Calculated properties

[HSE06 on r2SCAN geometries] amorphous phase of InGaZnO₄ (3 K/ps quench), Zn atom (bonded to 4 O; to 5 O without the defect; 3.81 Å from the defect) at an O vacancy holding one H (charge -1; as H on metal; the missing O was bonded to 2 In, 1 Ga and 1 Zn; nearest metals In at 1.3 Å, In at 2.1 Å, Ga at 2.3 Å, Zn at 2.7 Å and Ga at 3.4 Å) (remark: such values missed their lab check; a learned potential made the glass; metals trap two of the electrons, and in HSE06 such forms are almost never as stable as charge +1): ⁶⁷Zn quadrupolar coupling constant C_Q = -24.4 MHz